Computed values

When Ir(CO)2 adsorbed on Ir(100) is calculated with rev-vdW-DF2 (remark: this method missed its lab check), the E_form using solid Ir and CH4, H2O and H2 gases as references is 2.11 eV.